Computed values

crystal; space group; theory; result
monoclinic Rb3Ac2PaS6; C2/m, no. 12; r2SCAN+rVV10; "nearest-neighbour Pa–S distance 2.82 angstrom; nearest-neighbour Ac–S distance 3.00 angstrom; nearest-neighbour Rb–S distance 3.31 angstrom"
Tl3BiSe4; R-3m; r2SCAN+rVV10; "CIELAB lightness L* 74; color coordinate a* 2; b* -5; C* value in CIELAB color space 5"
tetragonal Cu6MnTaS8; P-4m2, no. 115; DFT (r2SCAN); conduction-band effective mass 11.00 mₑ
hexagonal Ti7Co3; P6_3mc, no. 186; DFT (r2SCAN); "wavelength at the reflectance minimum 520 nm; reflectivity at the dip 55 %"
TlZnRuCl6; P312; r2SCAN+rVV10; "Bader volume averaged over Tl sites 32.7 Å3; Bader volume averaged over Zn sites 10.3 Å3; Bader volume averaged over Ru sites 13.4 Å3; Bader volume averaged over Cl sites 28.5 Å3"
rhombohedral PbNi2ScO6; R3, no. 146; r2SCAN+U; total magnetic moment per atom 0.30 Bohr magnetons per atom
monoclinic Ba10SrCa6; C2/m, no. 12; DFT (r2SCAN); "PDOS(E_F) of barium 5d orbitals per eV per atom of Ba 1.03; PDOS(E_F) of strontium 4d orbitals per eV per atom of Sr 0.68; PDOS(E_F) of calcium 3d orbitals per eV per atom of Ca 0.49"
monoclinic V3OF11; P2_1, no. 4; r2SCAN+U+rVV10; ΔH_f -2.88 eV per atom
AgI2Br; P21/c; r2SCAN+rVV10; "Bader volume averaged over Ag sites 21.7 Å3; Bader volume averaged over I sites 39.3 Å3; Bader volume averaged over Br sites 33.6 Å3"
hexagonal Ag3Au12In; P-6m2, no. 187; DFT (r2SCAN); "R at λ = 450 nm 53 %; R at λ = 550 nm 74 %; R at λ = 633 nm 85 %; R at λ = 650 nm 86 %"
tetragonal BaCaMn2O5; P4/mmm, no. 123; hybrid DFT (HSE06); computed band gap E_g 2.96 eV
trigonal KInVCl6; P-31c, no. 163; r2SCAN+U+rVV10; computed minimum direct band gap 2.23 eV
monoclinic ordered Mg0.5Zn0.5Br2; C2/m, no. 12; r2SCAN+rVV10 shifted to the HSE06 gap; "refractive index at 589 nm normal to the bc plane 1.95; refractive index n_c at 589 nm 1.99; n (E ∥ b, λ = 589 nm) 1.99"
rhombohedral Ba3FeUS6; R-3c, no. 167; r2SCAN+rVV10; "conduction-band effective mass parallel to the ab plane 4.2 mₑ; electron effective mass along c 1.2 mₑ"
tetragonal V7Pd; I4/mmm, no. 139; DFT (r2SCAN); "shortest V–V bond length 2.52 angstrom; nearest-neighbour V–Pd distance 2.62 angstrom"
BaFe4O7; P63/m; hybrid DFT (HSE06); largest magnitude of the magnetisation integrated over one Fe-centred atomic sphere 4.00 μB
rhombohedral NaMgFe(SO4)3; R-3, no. 148; r2SCAN+U; total magnetic moment per atom 0.00 Bohr magnetons per atom
orthorhombic SrPdIn4; Cmcm, no. 63; DFT (r2SCAN); K_0 56 GPa
monoclinic CaPt2Sb2; P2_1/m, no. 11; DFT (r2SCAN); "R at λ = 450 nm 40 %; R at λ = 550 nm 45 %; R at λ = 633 nm 55 %; R at λ = 650 nm 57 %"
monoclinic Sr3Au3In8; C2/m, no. 12; DFT (r2SCAN); DOS at the Fermi level 0.32 per eV per atom
orthorhombic Pt2NiAl; Cmmm, no. 65; DFT (r2SCAN); "rigidity modulus 91.9 GPa; E-modulus 242 GPa; Poisson's ratio 0.32; D_calc 14.5 g cm⁻³; incompressibility K 221 GPa; universal anisotropy 0.76"
hexagonal Na2Co(PO4)F; P6_3/m, no. 176; r2SCAN+U; total magnetic moment per atom 0.00 Bohr magnetons per atom
tetragonal In4As3Se; I-42m, no. 121; r2SCAN+rVV10; "unscreened Drude ħω_p 3.53 eV; minimum unscreened plasma energy over polarizations 3.39 eV; energy of the lowest plasmon mode 1.25 eV; width of the transparent region above the plasmon frequency 0.96 eV; solar absorptance of an opaque sample 65 %; visible light transmittance of a 10 nm film 69 %"
CoGe13Si17P; P1; DFT (r2SCAN); Curie–Weiss temperature -91 K